DFT results

crystal & case & theory & remark & nearest Ru neighbour distance from the P solute [Å] & nearest C neighbour distance from the P solute [Å] & Bader charge of the P solute [e] & local magnetic moment of the P solute from Hirshfeld analysis [Bohr magnetons] & volume of the Voronoi polyhedron around the P solute [Å³] \\
\hline
P at the CSL interface of Ru(0001) with two graphene layers & most favourable site, one solute atom every 0.82 nm², surface cells coinciding 13:16, rotation angle 13.9°, graphene strained -1%/-1% & r²SCAN+rVV10 & an idealized interface, with no sites tried inside the graphene & 2.41 & 3.24 & -0.34 & 0.00 & 14.5 \\